DFT results

Formula; Space group; Case; measured; Theory; Result
Hf2GeO6; P-3m1; -; -; SevenNet-0 (machine-learned potential); volume 10.4 Å³ per atom
yttrium thallium bromide (YTlBr4); Cmmm; +2.25% [001] uniaxial strain, lateral dimensions fixed; -; PBEsol; "energy relative to the unstrained cell 1.878 meV/atom; uniaxial stress, positive in tension 0.752 GPa"
calcite-type manganese carbonate; -; -; ordered moment = 5 μB (calcite, for Mn); LAK; largest spin moment on one atom 4.559 μB
Na2H2OTe; Pm; -; -; r2SCAN; hole mass (harmonic mean over directions) 0.694 m_e